DFT results

[r2SCAN] orthorhombic Sc2ZrNiAu2Al3 (Amm2): electronic density of states at the Fermi level N(EF) = 0.56 per eV per atom
[r2SCAN] Fr2TlZrOF5 (I4mm): average electron effective mass = 0.83 m_0
[r2SCAN] Ni5RuZn4 (P4/mmm): average partial charge on nickel by Bader partitioning = -0.18 e, average partial charge on ruthenium by Bader partitioning = -0.02 e, average partial charge on zinc by Bader partitioning = 0.22 e
[r2SCAN] tetragonal Sm2O2Te (I4/mmm): bulk modulus B0 = 82 GPa
[r2SCAN] trigonal Y3ZnAl2 (P-3m1): unscreened intraband plasma energy = 3.16 eV, minimum unscreened ħω_p over polarizations = 3.07 eV, ħω of the lowest plasmon = 13.28 eV, solar absorptivity of the opaque material = 44 %, VLT (10 nm film) = 18 %, width of the hyperbolic frequency range = 0.00 eV
[r2SCAN] hexagonal Co6NiRh (P-6m2): reflectance (λ = 450 nm) = 68 %, reflectance (λ = 550 nm) = 70 %, reflectance (λ = 633 nm) = 68 %, reflectance (λ = 650 nm) = 68 %
[r2SCAN] hexagonal TiFe6Ge6 (P6/mmm): average partial charge on titanium by Bader partitioning = 1.35 e, average partial charge on iron by Bader partitioning = 0.15 e, average partial charge on germanium by Bader partitioning = -0.38 e
[r2SCAN] hexagonal MgZr2C (P63/mmc): λ at the reflectance dip = 520 nm, dip reflectance = 34 %
[r2SCAN] rhombohedral Sc2AuAl3 (R-3m): average partial charge on scandium by Bader partitioning = 1.43 e, average partial charge on gold by Bader partitioning = -3.01 e, average partial charge on aluminum by Bader partitioning = 0.05 e
[r2SCAN+rVV10] USe2Br2 (P-1): average volume per atom = 31.1 Å³/atom
[r2SCAN] Sc2HfGa5 (I4mm) (remark: metallic, and in good metals electrons carry most of the heat): electronic contribution to the thermal conductivity at 300 K (Wiedemann–Franz law) = 17 W/m-K, Pugh ratio (K/G) = 2.56, speed of sound (longitudinal) = 4.51 km s⁻¹, sound velocity vT (shear mode) = 2.29 km s⁻¹, average speed of sound = 2.56 km s⁻¹, θD = 292 K, minimal lattice thermal conductivity (k_min) = 0.74 W/m-K
[r2SCAN] orthorhombic MnFeAl (Pnma): calculated VBM–CBM gap = 0.00 eV